Calculated properties

crystal & symmetry & theory & isochoric specific heat at 298 K [J/(g K)] \\
\hline
BiTaF$_{8}$ & #11 & r2SCAN+rVV10 & 0.387 \\